Formula & Symmetry & Method & net spin moment [Bohr magnetons per atom] \\
\hline
Hf3WN3 & P4/nmm & r2SCAN meta-GGA & 0.00 \\